DFT results

At the PET-OMat-S (machine-learned potential) level, dimanganese arsenide (#129) (ε_[100] = +2%, uniaxial) (remark: without LO-TO splitting) shows a highest Γ-point phonon frequency of 305 cm^-1. At the r2SCAN level, Ca₃AlGa₂Si₂NbO₁₄ (#5) (ε_[100] = +0.5%, uniaxial) shows a strain-induced change in total energy of 0.111 meV atom⁻¹ and an applied uniaxial stress (σ > 0 for tension) of 0.589 GPa. At the r2SCAN level, TiNi₂Al₃ (#123) shows an enthalpy of formation of -0.62 eV/atom. At the rVV10 level, TiBrCl₂ (#1) shows a DOS near E_F (about ±0.4 eV) of 0.587 states/eV per atom, a spin polarization near the Fermi level of 87.22 %, a maximum phonon frequency at Γ (simulation cell) of 347.4 cm^-1 and a maximum local spin moment of 0.815 μB.